Within r²SCAN, a Mo vacancy in a stack of amorphous Al2O3 between Mo(110) electrodes with 6.2 more O per nm² (in the electrode, 4.4 Å from interface 1, coordinated by 14 Mo, 8.9×10¹³ cm⁻²) (remark: one site in one model) is found to have a shortest cross-vacancy Mo-Mo distance of 2.61 Å.